{"compound": "ordered MgSe0.5Te0.5", "space_group": "P4/mmm, #123", "method": "DFT-PBEsol", "C33 [GPa]": 113.2, "C44 [GPa]": 34.53, "Poisson's ratio (Hill)": 0.228, "v_L (polycrystal) [km/s]": 4.814, "transverse acoustic velocity v_T in polycrystalline form [km/s]": 2.859, "Debye temperature Θ_D from the average sound velocity [K]": 330.8}
{"compound": "MoRhCu2", "space_group": "P4/mmm", "system": "on the lattice of TiRhCu2", "method": "SCAN", "density of electronic states g(E) within roughly 0.2 eV on either side of the Fermi level [states/eV per atom]": 1.031, "mean Fermi velocity ⟨v_F⟩ [10⁵ m/s]": 3.232}
{"compound": "calcium dibromide", "space_group": "R-3m, #166", "system": "in the CaCl2 lattice", "method": "HSE06+D3(BJ)", "calculated E_g (direct) [eV]": 5.899}
{"compound": "In3Ga3N2P2As2", "space_group": "P1", "method": "DFT (r2SCAN)", "density of electronic states g(E) within roughly 0.4 eV on either side of the Fermi level [states/eV per atom]": 0.054, "frequency of the highest optical mode at Γ in the computed cell [1/cm]": 548.1, "ΔH_mix relative to Ga3NPAs (Cm) and In3NPAs (Cm) [meV atom⁻¹]": 63.66}
{"compound": "K2NiF4-type Rb2MgF4", "space_group": "I4/mmm", "method": "HSEsol", "calculated bandgap [eV]": 8.49}
{"compound": "tetragonal silicon(IV) sulfide", "system": "ε_[100] = +0.5%, uniaxial", "method": "PET-OMat-S (machine-learned potential)", "frequency of the lowest Γ-point optical mode (negative values denote imaginary frequencies) [1/cm]": 107.0}
{"compound": "Y4NiCu3", "space_group": "P4/mmm, #123", "method": "DFT (r2SCAN)", "volume per atom [Å^3/atom]": 20.3}
{"compound": "ordered PdS0.5Se0.5", "space_group": "P-4m2, #115", "method": "DFT-PBEsol", "remark": "without LO-TO splitting", "maximum zone-center phonon frequency (no LO-TO splitting) [1/cm]": 386}